Relaxed structures from a DFT study of interstitial H near the interface of Si3N4 on GaN(1-100)

They can include metastable forms and reference structures, such as a clean host or a free molecule. Learned potentials proposed many of the starting structures, and made any amorphous part.

A periodic cell (Ga80H19N150Si50, charge +1), relaxed in r2SCAN:
299
Lattice="12.7344 0 0 0 10.3688 0 -0.7444 -0.0573 24.4299" pbc="T T T"
Ga 4.7 2.416 0.43
Ga 7.792 2.59 0.441
Ga 10.935 2.444 0.512
N 4.546 4.462 0.533
Ga 1.453 2.53 0.645
N 1.401 9.599 0.595
N 1.289 4.576 0.7
N 7.687 4.602 0.704
N 10.841 9.69 0.689
N 10.824 4.459 0.755
N 4.756 9.675 0.845
Ga 1.253 7.685 0.895
Ga 4.572 7.741 0.922
Ga 10.827 7.726 0.926
Ga 7.716 7.713 0.957
N 7.771 9.652 0.975
N 9.34 1.95 1.541
Ga 2.945 5.183 1.52
Ga 3.026 10.249 1.544
Ga 12.527 10.343 1.508
N 3.092 1.872 1.554
N 12.543 1.928 1.555
N 6.251 1.992 1.58
Ga 9.356 0.014 1.733
Ga 6.103 5.12 1.687
Ga 9.273 5.138 1.741
Ga 12.432 5.147 1.694
Ga 6.229 0.057 1.788
N 2.908 7.129 1.751
N 6.106 7.053 1.84
N 9.279 7.076 1.881
N 12.407 7.102 1.852
Ga 3.043 1.91 3.431
Ga 6.192 2.577 3.449
Ga 9.34 2.56 3.44
Ga 12.516 2.554 3.426
N 12.502 9.726 3.413
N 6.114 4.514 3.519
N 9.299 4.497 3.549
N 12.49 4.507 3.522
N 2.942 4.774 3.458
N 2.979 9.779 3.47
H 2.826 3.78 3.605
Ga 6.149 7.747 3.615
Ga 2.933 7.763 3.572
Ga 9.306 7.754 3.649
Ga 12.444 7.777 3.614
N 6.196 9.702 3.577
N 9.356 9.717 3.552
Ga 10.948 -0.008 4.431
N 1.386 1.907 4.376
N 4.632 1.886 4.433
N 7.762 1.939 4.411
N 10.941 1.938 4.392
Ga 1.312 10.29 4.42
Ga 7.778 -0.008 4.478
Ga 10.892 5.146 4.47
Ga 1.291 5.248 4.452
Ga 4.577 5.218 4.469
Ga 7.72 5.153 4.471
N 7.713 7.101 4.536
N 10.893 7.101 4.54
N 1.333 7.18 4.495
N 4.525 7.16 4.502
Ga 4.626 10.274 4.49
Ga 1.387 2.576 6.247
Ga 4.573 2.58 6.278
Ga 7.752 2.572 6.276
Ga 10.931 2.563 6.264
N 1.374 4.53 6.251
N 4.548 4.531 6.272
N 7.72 4.517 6.296
N 10.907 4.511 6.3
Ga 1.354 7.761 6.34
N 1.37 9.712 6.255
N 4.548 9.705 6.304
N 7.751 9.708 6.287
N 10.952 9.706 6.264
Ga 10.901 7.747 6.353
Ga 4.542 7.756 6.351
Ga 7.72 7.753 6.351
Ga 2.949 -0.007 7.197
Ga 6.161 -0.005 7.188
N -0.195 1.931 7.184
N 2.972 1.947 7.182
N 6.156 1.948 7.211
N 9.345 1.926 7.195
Ga 9.309 5.148 7.236
Ga 12.506 5.142 7.214
Ga 2.96 5.164 7.217
Ga 6.143 5.162 7.239
N 2.945 7.114 7.229
N 12.502 7.096 7.228
Ga -0.207 10.347 7.209
Ga 9.353 10.342 7.184
N 6.127 7.114 7.252
N 9.304 7.1 7.251
Ga 2.981 2.59 9.046
N -0.212 4.49 9.037
N -0.185 9.686 9.031
N 2.957 9.718 9.015
N 6.153 9.727 8.986
N 9.343 9.683 8.987
Ga -0.193 2.541 9.058
Ga 6.164 2.597 9.079
Ga 9.344 2.556 9.057
N 2.981 4.537 9.052
N 6.143 4.538 9.067
N 9.291 4.503 9.067
Ga -0.249 7.73 9.057
Ga 9.282 7.73 9.087
Ga 2.95 7.762 9.061
Ga 6.133 7.773 9.089
Ga 4.566 0.038 9.88
Ga 7.758 -0.014 9.885
N 10.887 7.049 9.942
N 1.348 7.096 9.947
Ga 10.931 10.293 9.921
N 1.417 1.912 9.99
N 7.761 1.948 10
N 10.947 1.878 9.968
N 4.553 1.996 10.009
Ga 1.375 5.138 9.971
Ga 10.907 5.097 9.958
Ga 4.574 5.18 10.024
N 4.532 7.131 9.984
N 7.693 7.108 10.043
Ga 1.394 10.327 10.004
Ga 7.709 5.158 10.053
N 7.758 9.686 11.646
N 4.614 9.782 11.646
N 10.946 9.586 11.694
Ga 1.457 2.526 11.84
Ga 10.974 2.458 11.831
N 10.899 4.4 11.754
N 1.405 4.471 11.786
Ga 10.828 7.645 11.767
Ga 1.292 7.738 11.756
Ga 4.487 7.825 11.789
Ga 7.8 2.6 11.869
Ga 4.564 2.677 11.879
N 4.607 4.623 11.884
N 7.658 4.551 11.908
Ga 7.65 7.764 11.905
N 1.43 9.694 11.858
Ga 6.224 0.053 12.55
N -0.305 6.962 12.631
Ga 9.359 10.147 12.629
N -0.098 1.849 12.749
N 6.173 1.974 12.652
Ga -0.237 4.963 12.711
N 2.853 7.106 12.703
Ga 3.137 -0.03 12.772
N 9.383 1.737 12.79
Ga 9.332 4.963 12.793
Ga 2.94 5.173 12.768
N 9.269 6.945 12.77
Ga -0.231 10.246 12.759
N 6 7.373 12.937
N 3.033 1.931 12.976
Ga 6.121 5.305 13.048
H 6.163 2.151 13.659
N 3.84 9.174 14.147
H 11.96 9.893 14.144
Si 2.669 7.988 14.229
N 8.962 9.205 14.214
N -0.316 4.041 14.347
Si -0.298 7.422 14.299
N 9.296 3.885 14.371
N 3.164 4.351 14.416
Si 9.279 7.548 14.449
Si 5.452 8.563 14.364
N 6.367 9.98 14.376
Si 9.58 2.195 14.512
Si -0.107 2.381 14.459
Si 2.911 2.664 14.648
N 1.056 8.453 14.611
N 6.021 5.002 14.992
N 10.883 7.518 14.966
N 11.165 1.778 15.128
Si 7.872 10.049 15.19
N 1.4 2.146 15.391
N 0.291 6.283 15.411
Si 4.477 4.425 15.522
N 8.427 6.329 15.496
H 11.168 0.86 15.557
N 8.576 1.237 15.628
N 2.877 7.147 15.686
N 4.275 2.652 15.799
Si -0.36 4.823 15.846
N 5.574 7.578 15.755
Si 9.179 4.688 15.856
Si 6.765 6.315 16.034
H 10.94 7.293 15.953
Si 1.274 7.439 16.089
H 7.325 3.521 16.444
N 10.778 4.852 16.512
N 7.684 9.05 16.55
Si 4.193 7.114 16.689
H 6.707 8.816 16.697
N 2.229 0.108 16.886
N 8.246 3.568 16.882
N 4.262 5.371 16.985
Si 1.617 1.754 17.133
H 1.589 4.865 17.107
N 0.647 4.507 17.23
Si 8.644 1.891 17.296
Si 4.426 2.237 17.463
N 0.792 8.017 17.563
H 9.906 9.769 17.569
Si 1.036 9.719 17.837
N 6.613 6.258 17.897
Si 8.534 9.47 17.948
N 12.042 9.948 17.931
N 4.785 0.595 18.024
N 2.85 2.517 18.134
Si 10.861 5.345 18.12
N 3.842 8.096 18.078
Si 3.429 9.84 18.092
N 5.622 3.288 18.232
Si 5.373 5.09 18.245
N 7.741 0.67 18.309
N 0.233 2.003 18.263
N 10.098 2.121 18.273
N 10.899 7.039 18.295
Si 12.077 8.212 18.457
Si 11.497 1.05 18.694
Si 0.368 3.704 18.717
H 2.32 6.2 18.863
Si 6.21 0.271 19.023
N 9.33 5.135 18.973
N 8.461 8.083 18.966
N 11.576 4.226 19.241
N 2.084 9.846 19.227
Si 6.86 7.508 19.271
Si 9.96 3.523 19.404
Si 9.535 6.843 19.384
Si 3.416 6.998 19.407
N 6.041 9.003 19.412
N 4.754 5.847 19.703
Si 5.797 2.771 19.899
Si 2.761 2.882 19.851
N 1.568 4.165 19.912
H 7.506 4.357 19.89
N -0.154 8.357 20.07
H 5.315 8.926 20.119
N 11.037 0.452 20.353
N 6.019 1.175 20.505
N 4.314 3.262 20.503
Si 1.476 8.923 20.501
N 6.956 3.845 20.585
N 2.819 7.835 20.812
N 9.45 2.833 20.93
H 12.069 3.345 20.937
N 2.108 1.81 20.992
N 9.978 6.885 21.006
N 6.882 7.21 20.999
Si 4.776 4.796 21.105
H 10.696 6.183 21.204
Si 11.864 9.501 21.153
H 2.745 1.107 21.34
H 7.055 6.255 21.279
Si 10.616 1.705 21.545
N -0.641 2.532 21.544
Si 1.743 4.975 21.454
N 0.689 9.784 21.787
Si 8.024 3.234 21.87
N 3.343 5.214 21.872
Si 0.952 2.317 22.139
Si 5.891 1.008 22.284
N 1.145 6.385 22.35
Si 9.784 7.824 22.382
Si 6.934 8.258 22.429
H 11.551 3.886 22.463
Si 2.608 7.443 22.495
N 10.981 9.057 22.532
N 8.51 9.028 22.64
N 1.213 3.913 22.661
N 5.57 4.835 22.691
N 5.737 9.58 22.657
N 7.119 2.1 22.904
N 8.439 4.602 22.86
N 11.441 4.829 22.864
N 2.677 9.178 23.114
N 10.14 1.321 23.193
N 4.431 1.25 23.298
Si 0.317 5.188 23.412
Si 4.064 5.282 23.423
Si 9.829 10.019 23.377
Si 1.2 10.078 23.357
Si 6.983 5.33 23.522
Si 4.186 9.914 23.512
N 1.01 1.385 23.555
Si 9.943 5.155 23.577
N 6.884 7.028 23.646
N 9.891 6.819 23.732
N 3.723 6.91 23.684
H 0.003 6.802 24.081
H 6.973 9.851 24.418

A periodic cell (Ga80H19N150Si50, charge +1), relaxed in r2SCAN:
299
Lattice="12.7344 0 0 0 10.3688 0 -0.7444 -0.0573 24.4299" pbc="T T T"
Ga 4.702 2.397 0.422
Ga 7.795 2.583 0.437
Ga 10.948 2.443 0.516
N 4.6 4.444 0.478
Ga 1.475 2.514 0.649
N 1.422 9.599 0.612
N 1.304 4.568 0.698
N 7.702 4.599 0.692
N 10.849 9.69 0.692
N 10.842 4.463 0.761
Ga 1.274 7.684 0.898
Ga 4.568 7.744 0.923
Ga 10.834 7.728 0.925
N 4.749 9.675 0.852
Ga 7.718 7.71 0.958
N 7.775 9.648 0.979
Ga 3.021 5.143 1.419
N 9.348 1.95 1.539
Ga 12.542 10.344 1.507
N 3.11 1.885 1.566
N 12.552 1.932 1.56
N 6.262 1.984 1.574
Ga 3.036 10.302 1.616
Ga 9.36 0.013 1.731
Ga 6.119 5.114 1.676
Ga 9.28 5.138 1.731
Ga 12.453 5.161 1.688
N 2.914 7.068 1.746
Ga 6.227 0.048 1.792
N 6.107 7.049 1.837
N 9.285 7.076 1.881
N 12.418 7.111 1.856
N 3.152 4.413 3.264
Ga 3.076 2.451 3.406
Ga 12.527 2.535 3.438
Ga 6.193 2.561 3.448
Ga 9.336 2.551 3.436
H 2.159 4.583 3.413
N 12.519 9.752 3.422
N 6.119 4.502 3.507
N 9.28 4.492 3.542
N 12.468 4.508 3.533
N 2.969 9.685 3.47
Ga 2.931 7.72 3.559
Ga 6.125 7.744 3.614
Ga 9.294 7.762 3.645
Ga 12.435 7.817 3.604
N 6.168 9.701 3.585
N 9.354 9.721 3.553
Ga 10.95 -0.003 4.431
N 4.615 1.905 4.415
N 7.766 1.931 4.411
N 10.939 1.945 4.395
N 1.423 1.956 4.358
Ga 4.555 5.164 4.444
Ga 4.559 10.325 4.445
Ga 1.377 10.357 4.38
Ga 7.697 5.155 4.465
Ga 10.826 5.155 4.473
N 4.506 7.103 4.495
N 7.702 7.103 4.531
N 10.89 7.108 4.539
N 1.313 7.164 4.513
Ga 7.759 10.353 4.473
Ga 0.97 5.334 4.701
Ga 1.381 2.552 6.239
N 1.366 9.74 6.236
Ga 4.569 2.568 6.262
Ga 7.742 2.568 6.271
Ga 10.922 2.564 6.267
N 1.343 4.517 6.331
N 4.526 4.524 6.266
N 7.707 4.516 6.291
N 10.895 4.519 6.306
Ga 4.531 7.759 6.327
Ga 7.708 7.754 6.347
N 4.535 9.709 6.274
N 7.745 9.707 6.285
N 10.944 9.71 6.265
Ga 1.353 7.806 6.358
Ga 10.888 7.755 6.355
Ga -0.212 -0.016 7.202
Ga 2.95 -0.004 7.189
Ga 6.143 -0.01 7.17
N -0.206 1.936 7.189
N 6.149 1.945 7.208
N 9.337 1.93 7.196
N 2.967 1.95 7.184
Ga 9.284 5.15 7.242
Ga 2.964 5.176 7.232
Ga 6.125 5.163 7.229
N 2.936 7.123 7.227
N 6.112 7.115 7.244
N 9.293 7.101 7.25
N 12.495 7.104 7.23
Ga 9.342 10.345 7.181
Ga 12.456 5.15 7.288
Ga 2.975 2.592 9.043
N -0.191 9.692 9.028
N 2.951 9.721 9.011
N 6.143 9.728 8.975
N 9.335 9.685 8.985
Ga -0.202 2.534 9.066
Ga 6.155 2.596 9.072
Ga 9.335 2.555 9.059
N -0.23 4.486 9.076
N 2.972 4.54 9.059
N 6.131 4.539 9.06
N 9.28 4.503 9.07
Ga -0.258 7.74 9.065
Ga 9.271 7.733 9.087
Ga 2.945 7.767 9.062
Ga 6.123 7.774 9.081
Ga 4.561 0.039 9.876
Ga 7.746 -0.014 9.879
N 1.341 7.099 9.947
N 10.877 7.051 9.943
Ga 10.922 10.294 9.919
N 1.411 1.915 9.992
N 7.751 1.948 9.999
N 10.937 1.879 9.972
N 4.546 1.997 10.007
Ga 1.371 5.142 9.984
Ga 10.884 5.1 9.98
Ga 4.569 5.181 10.026
N 4.525 7.132 9.982
N 7.682 7.109 10.038
Ga 1.389 10.33 10.002
Ga 7.695 5.159 10.052
N 7.751 9.687 11.641
N 4.608 9.783 11.642
N 10.94 9.587 11.692
Ga 1.452 2.527 11.843
Ga 10.966 2.458 11.836
N 10.889 4.399 11.767
N 1.399 4.471 11.793
Ga 10.822 7.648 11.77
Ga 1.287 7.74 11.758
Ga 4.482 7.826 11.787
Ga 7.793 2.599 11.868
Ga 4.559 2.677 11.878
N 4.601 4.623 11.884
N 7.651 4.551 11.907
Ga 7.643 7.764 11.902
N 1.425 9.695 11.855
Ga 6.219 0.053 12.549
N -0.311 6.963 12.632
Ga 9.352 10.148 12.626
N -0.103 1.849 12.75
N 6.166 1.974 12.651
Ga -0.244 4.964 12.718
N 2.849 7.106 12.701
Ga 3.133 -0.03 12.77
N 9.375 1.736 12.791
Ga 9.321 4.963 12.8
Ga 2.936 5.174 12.772
N 9.263 6.945 12.769
Ga -0.236 10.246 12.757
N 5.995 7.373 12.934
N 3.028 1.931 12.974
Ga 6.115 5.305 13.046
H 6.156 2.151 13.659
N 3.837 9.173 14.144
H 11.956 9.887 14.141
Si 2.667 7.988 14.229
N 8.958 9.204 14.211
Si -0.302 7.423 14.3
N 9.293 3.883 14.375
N -0.316 4.038 14.35
N 3.162 4.348 14.416
Si 9.276 7.548 14.449
Si 5.45 8.562 14.362
N 6.364 9.98 14.374
Si 9.575 2.193 14.514
Si -0.109 2.378 14.461
Si 2.909 2.662 14.647
N 1.054 8.453 14.612
N 6.021 4.999 14.988
N 10.88 7.519 14.967
N 11.162 1.774 15.127
Si 7.869 10.047 15.189
N 1.399 2.142 15.391
N 0.288 6.283 15.41
Si 4.477 4.42 15.519
N 8.427 6.326 15.492
H 11.165 0.856 15.556
N 8.574 1.234 15.629
N 2.876 7.143 15.682
N 4.276 2.648 15.794
Si -0.359 4.822 15.848
N 5.572 7.575 15.75
Si 9.18 4.685 15.86
Si 6.766 6.313 16.03
H 10.936 7.292 15.953
Si 1.274 7.436 16.089
H 7.328 3.518 16.453
N 10.78 4.85 16.515
N 7.683 9.047 16.548
Si 4.193 7.11 16.684
H 6.706 8.814 16.697
N 2.232 0.103 16.884
N 8.251 3.564 16.886
N 4.263 5.367 16.981
Si 1.62 1.749 17.133
H 1.594 4.862 17.104
N 0.651 4.506 17.23
Si 8.648 1.886 17.298
Si 4.43 2.232 17.458
N 0.797 8.012 17.565
H 9.909 9.764 17.566
Si 1.041 9.714 17.839
N 6.62 6.253 17.886
Si 8.536 9.464 17.945
N 12.047 9.944 17.934
N 4.79 0.59 18.018
N 2.855 2.512 18.131
Si 10.866 5.342 18.123
N 3.844 8.092 18.073
Si 3.434 9.837 18.089
N 5.629 3.282 18.224
Si 5.381 5.085 18.235
N 7.745 0.664 18.308
N 0.238 2 18.263
N 10.104 2.115 18.273
N 10.904 7.036 18.298
Si 12.083 8.209 18.462
Si 11.504 1.046 18.696
Si 0.376 3.701 18.717
H 2.33 6.191 18.864
Si 6.213 0.264 19.02
N 9.336 5.131 18.977
N 8.464 8.076 18.961
N 11.583 4.222 19.241
N 2.091 9.843 19.227
Si 6.862 7.5 19.268
Si 9.969 3.518 19.405
Si 9.539 6.84 19.387
Si 3.424 6.995 19.403
N 6.043 8.995 19.405
N 4.771 5.85 19.691
Si 2.77 2.877 19.849
Si 5.808 2.764 19.891
N 1.577 4.16 19.912
H 7.525 4.342 19.874
N -0.145 8.355 20.073
H 5.32 8.92 20.117
N 11.05 0.45 20.357
N 6.021 1.167 20.502
N 4.325 3.26 20.492
Si 1.487 8.921 20.504
N 6.974 3.832 20.57
N 2.83 7.831 20.809
N 9.463 2.826 20.93
H 12.082 3.341 20.935
N 2.12 1.805 20.993
N 9.987 6.885 21.006
N 6.893 7.209 20.997
Si 4.792 4.796 21.087
H 10.707 6.184 21.203
Si 11.878 9.498 21.159
H 2.76 1.106 21.344
H 7.039 6.252 21.28
Si 10.629 1.703 21.548
N -0.628 2.531 21.545
Si 1.759 4.97 21.455
N 0.702 9.774 21.796
Si 8.035 3.228 21.866
N 3.362 5.214 21.857
Si 0.964 2.311 22.141
Si 5.896 1 22.282
N 1.161 6.379 22.352
Si 9.794 7.824 22.384
Si 6.944 8.256 22.429
H 11.565 3.882 22.461
Si 2.621 7.441 22.494
N 10.991 9.055 22.536
N 8.521 9.027 22.64
N 1.231 3.907 22.662
N 5.601 4.848 22.657
N 5.746 9.574 22.66
N 7.125 2.096 22.898
N 8.458 4.595 22.856
N 11.454 4.826 22.863
N 2.687 9.168 23.115
N 10.151 1.32 23.195
N 4.436 1.241 23.291
Si 0.33 5.182 23.41
Si 4.101 5.286 23.396
Si 9.838 10.019 23.379
Si 1.213 10.068 23.371
Si 7.004 5.329 23.512
Si 4.191 9.908 23.52
N 1.012 1.376 23.553
Si 9.959 5.152 23.576
N 6.899 7.025 23.646
N 9.903 6.815 23.733
N 3.738 6.906 23.681
H 0.013 6.797 24.087
H 6.971 9.848 24.422

A periodic cell (Ga80H19N150Si50, charge +1), relaxed in r2SCAN:
299
Lattice="12.7344 0 0 0 10.3688 0 -0.7444 -0.0573 24.4299" pbc="T T T"
Ga 7.788 2.58 0.443
Ga 4.708 2.397 0.451
Ga 10.946 2.424 0.519
N 4.608 4.447 0.526
N 1.421 9.572 0.611
Ga 1.514 2.419 0.665
N 1.469 4.442 0.698
N 7.676 4.599 0.688
N 10.833 9.715 0.686
N 10.758 4.468 0.759
Ga 1.287 7.665 0.939
Ga 4.565 7.749 0.93
Ga 10.783 7.781 0.907
N 4.748 9.679 0.856
Ga 7.698 7.723 0.96
N 7.771 9.656 0.979
N 12.555 1.919 1.548
N 9.345 1.96 1.544
Ga 12.537 10.325 1.519
N 3.128 1.888 1.614
N 6.268 1.983 1.586
H 0.995 4.538 1.604
Ga 3.101 5.129 1.593
Ga 3.051 10.305 1.646
Ga 9.346 0.027 1.744
Ga 6.118 5.122 1.698
Ga 6.225 0.051 1.805
Ga 9.19 5.144 1.755
N 2.921 7.066 1.762
N 6.104 7.057 1.847
Ga 12.045 5.308 1.857
N 9.271 7.082 1.881
N 12.372 7.163 1.861
Ga 12.517 2.53 3.432
N 2.977 4.507 3.441
N 12.524 9.737 3.425
Ga 3.033 2.547 3.454
Ga 6.185 2.566 3.464
Ga 9.335 2.559 3.452
N 6.129 4.505 3.518
N 12.473 4.504 3.513
N 2.977 9.689 3.48
N 9.297 4.504 3.558
Ga 2.943 7.732 3.586
Ga 6.128 7.75 3.631
N 6.168 9.71 3.593
N 9.355 9.72 3.554
Ga 9.301 7.761 3.657
Ga 12.471 7.799 3.659
Ga 10.955 -0.01 4.434
N 1.397 1.943 4.363
N 4.596 1.927 4.418
N 7.764 1.934 4.417
N 10.936 1.938 4.393
Ga 1.379 5.154 4.41
Ga 1.381 10.356 4.388
Ga 4.541 5.15 4.452
Ga 10.873 5.15 4.523
Ga 7.705 5.157 4.487
N 1.346 7.104 4.478
N 4.523 7.101 4.502
N 7.71 7.105 4.536
N 10.895 7.102 4.54
Ga 4.556 10.346 4.453
Ga 7.761 10.355 4.482
Ga 1.386 2.562 6.241
N 1.376 4.515 6.245
N 1.373 9.704 6.226
Ga 10.934 2.55 6.274
Ga 4.574 2.568 6.273
Ga 7.749 2.565 6.282
N 4.551 4.518 6.281
N 7.72 4.513 6.304
N 10.907 4.5 6.32
Ga 1.363 7.746 6.314
Ga 4.54 7.753 6.331
N 4.543 9.707 6.274
N 7.752 9.703 6.289
N 10.951 9.702 6.264
Ga 10.9 7.747 6.362
Ga 7.717 7.751 6.355
Ga 6.148 -0.015 7.175
N -0.196 1.919 7.187
N 2.971 1.934 7.183
N 6.157 1.939 7.214
N 9.345 1.922 7.199
Ga -0.212 5.139 7.209
Ga 2.962 5.155 7.212
Ga 6.134 5.16 7.238
N 2.946 7.107 7.222
N 6.124 7.112 7.249
N 12.508 7.093 7.219
Ga -0.194 10.335 7.196
Ga 2.949 10.348 7.184
Ga 9.351 10.338 7.184
Ga 9.302 5.143 7.25
N 9.303 7.094 7.252
Ga 2.98 2.583 9.039
N -0.209 4.485 9.034
N -0.183 9.68 9.024
N 2.957 9.71 9.01
N 6.15 9.723 8.979
N 9.344 9.679 8.987
Ga -0.191 2.534 9.056
Ga 6.162 2.591 9.076
Ga 9.344 2.55 9.061
N 2.981 4.53 9.051
N 6.143 4.533 9.068
N 9.291 4.497 9.075
Ga -0.244 7.725 9.051
Ga 9.282 7.726 9.089
Ga 2.95 7.756 9.052
Ga 6.13 7.769 9.084
Ga 4.564 0.032 9.874
Ga 7.755 -0.019 9.88
N 10.89 7.045 9.938
N 1.35 7.091 9.945
Ga 10.935 10.288 9.915
N 1.417 1.907 9.991
N 7.76 1.943 10.001
N 10.949 1.874 9.97
N 4.552 1.991 10.009
Ga 1.377 5.132 9.969
Ga 10.911 5.093 9.957
Ga 4.573 5.175 10.021
N 4.531 7.126 9.981
N 7.692 7.105 10.041
Ga 1.396 10.322 9.998
Ga 7.706 5.154 10.055
N 7.757 9.683 11.643
N 4.613 9.778 11.643
N 10.947 9.583 11.691
Ga 1.458 2.522 11.839
Ga 10.975 2.455 11.83
N 10.902 4.397 11.755
N 1.405 4.467 11.786
Ga 10.831 7.642 11.764
Ga 1.294 7.734 11.752
Ga 4.486 7.821 11.784
Ga 7.799 2.596 11.867
Ga 4.564 2.673 11.876
N 7.659 4.548 11.91
N 4.607 4.619 11.884
Ga 7.65 7.761 11.901
N 1.43 9.691 11.855
Ga 6.224 0.05 12.546
N -0.303 6.96 12.631
Ga 9.36 10.145 12.624
N 6.172 1.971 12.651
Ga -0.235 4.961 12.711
N 2.854 7.103 12.702
N 9.383 1.734 12.79
N -0.096 1.848 12.752
Ga 9.333 4.961 12.791
Ga 2.941 5.17 12.766
N 9.27 6.943 12.768
Ga -0.23 10.244 12.756
Ga 3.137 10.336 12.768
N 6 7.37 12.936
N 3.033 1.928 12.978
Ga 6.121 5.301 13.045
H 6.162 2.147 13.658
N 3.841 9.172 14.146
H 11.959 9.89 14.14
Si 2.67 7.987 14.227
N 8.964 9.205 14.213
N -0.312 4.041 14.35
Si -0.297 7.421 14.297
N 9.299 3.884 14.372
N 3.165 4.349 14.416
Si 9.28 7.548 14.446
Si 5.453 8.561 14.359
N 6.368 9.978 14.373
Si 9.581 2.194 14.511
Si -0.107 2.38 14.46
Si 2.911 2.663 14.648
N 1.056 8.454 14.611
N 6.022 5 14.992
N 10.884 7.515 14.964
N 11.166 1.777 15.13
Si 7.873 10.048 15.187
N 1.4 2.148 15.396
N 0.291 6.285 15.415
Si 4.477 4.424 15.521
N 8.428 6.329 15.496
H 11.169 0.855 15.55
N 8.577 1.237 15.628
N 2.877 7.148 15.686
N 4.273 2.653 15.804
Si -0.358 4.824 15.848
N 5.576 7.578 15.754
Si 9.181 4.688 15.855
Si 6.766 6.313 16.032
H 10.94 7.291 15.951
Si 1.275 7.443 16.088
H 7.326 3.523 16.444
N 10.78 4.85 16.515
N 7.685 9.053 16.55
Si 4.195 7.116 16.685
H 6.709 8.812 16.693
N 2.231 0.114 16.893
N 8.247 3.57 16.883
N 4.264 5.373 16.984
Si 1.617 1.76 17.136
H 1.59 4.874 17.114
N 0.648 4.513 17.237
Si 8.644 1.893 17.294
Si 4.424 2.24 17.467
N 0.793 8.022 17.564
H 9.906 9.775 17.575
Si 1.039 9.722 17.842
N 6.614 6.26 17.899
Si 8.533 9.473 17.947
N 12.044 9.954 17.934
N 4.784 0.599 18.028
N 2.848 2.524 18.142
Si 10.864 5.347 18.12
N 3.844 8.098 18.076
Si 3.431 9.842 18.094
N 5.62 3.289 18.236
Si 5.374 5.091 18.244
N 7.74 0.673 18.311
N 0.235 2.01 18.269
N 10.098 2.123 18.274
N 10.899 7.041 18.294
Si 12.077 8.217 18.455
Si 11.501 1.057 18.694
Si 0.369 3.71 18.724
H 2.32 6.197 18.847
Si 6.21 0.274 19.025
N 9.331 5.138 18.973
N 8.461 8.086 18.967
N 11.577 4.231 19.248
N 2.087 9.844 19.233
Si 6.861 7.51 19.269
Si 9.961 3.526 19.404
Si 9.535 6.845 19.38
Si 3.412 6.995 19.397
N 6.042 9.005 19.412
N 4.75 5.848 19.701
Si 5.796 2.773 19.902
Si 2.76 2.888 19.859
N 1.563 4.171 19.93
H 7.514 4.35 19.88
N -0.156 8.359 20.07
H 5.311 8.926 20.114
N 11.053 0.465 20.359
N 6.015 1.177 20.509
N 4.313 3.266 20.508
Si 1.479 8.913 20.502
N 6.966 3.839 20.578
N 2.816 7.818 20.808
N 9.457 2.838 20.931
N 2.107 1.817 21.003
H 12.079 3.353 20.954
N 9.984 6.889 21.003
N 6.885 7.212 20.998
Si 4.767 4.804 21.101
H 10.717 6.201 21.19
Si 11.875 9.508 21.156
H 2.742 1.113 21.349
H 7.041 6.254 21.277
Si 10.624 1.714 21.547
Si 1.739 4.979 21.474
N -0.636 2.546 21.569
N 0.701 9.763 21.797
Si 8.026 3.233 21.866
N 3.341 5.218 21.883
Si 0.959 2.32 22.158
Si 5.89 1.008 22.287
N 1.143 6.395 22.372
Si 9.791 7.836 22.374
Si 6.936 8.261 22.428
H 11.563 3.86 22.513
Si 2.627 7.435 22.497
N 10.983 9.069 22.532
N 8.514 9.032 22.634
N 1.211 3.922 22.69
N 5.579 4.846 22.672
N 5.742 9.581 22.664
N 7.122 2.102 22.903
N 8.44 4.608 22.852
N 11.444 4.8 22.926
N 2.697 9.163 23.11
N 10.139 1.331 23.192
N 4.434 1.248 23.304
Si 0.315 5.208 23.429
Si 4.083 5.282 23.427
Si 1.221 10.046 23.368
Si 9.825 10.032 23.37
N 1.031 1.353 23.549
Si 6.983 5.336 23.512
Si 4.191 9.914 23.526
Si 9.928 5.169 23.572
N 6.895 7.032 23.648
N 9.907 6.831 23.729
N 3.737 6.906 23.692
H -0.014 6.646 24.206
H 6.963 9.859 24.424
